Computed values

Task: estimate the r2SCAN result for ordered Cs₀.₅Rb₀.₅SrP (space group P4mm).
Answer: hole effective mass (harmonic mean over directions) 0.796 m_0